First-principles data

otherwise hydrogen-covered silicon (001)-(2×1) surface with SB steps in the nonrebonded configuration, reaction Cl* + H* → HCl(g) (recombinative desorption) at two neighbouring atoms of a step's edge (Ge-Cl and Ge-H), lateral cell area of 4.73 nm² | transition-state theory on HSE06-D3(BJ)//r2SCAN+rVV10 with a ωB97M-V cluster correction (remark: r2SCAN+rVV10 missed its lab check on barriers; a spin crossing wasn't calculated; a state with two lone dangling bonds may have a lower, spin-polarized form; the products lie above the transition state; the saddle may be that of another motion) | log10 of the rate constant of crossing the barrier in s⁻¹ (400 °C): -2.6 | log10 of the rate constant of crossing the barrier in s⁻¹ (600 °C): 1.3 | log10 of the rate constant of crossing the barrier in s⁻¹ (800 °C): 3.7 | log10 of the rate constant of crossing the barrier in s⁻¹ (1000 °C): 5.4
Si(111), with one H on each top Si atom, etch step (*Si)SiH2F + HF(g) + H2O(g) → *SiH + H2O(g) + SiH2F2(g) (HF breaking the last Si-Si back bond, with H2O as the proton's relay), 1.15 nm² cell | transition-state theory on rev-vdW-DF2//r2SCAN+rVV10 (remark: r2SCAN+rVV10 missed its lab check on barriers) | log10 of the rate constant of crossing the barrier in s⁻¹ (from the adsorbed state, 25 °C): -6.2 | log10 of the rate constant of crossing the barrier in s⁻¹ (from the adsorbed state, 250 °C): 0.6 | log10 of the rate constant of crossing the barrier in s⁻¹ (from the adsorbed state, 600 °C): 4.1